formula, space group, case, functional, result
Cs3TlK4S4, Pm, -, HSE06, calculated band gap 3.05 eV
tetragonal lead diselenide (PbSe₂), I4/mcm, "erbium-for-lead substitution, substitution level 1/8", PBEsol, lattice constant a 6.355 Å; lattice constant c 7.665 Å; mean distance from the doped site to its 8 nearest neighbours 2.986 Å; change in volume per atom -1.490 %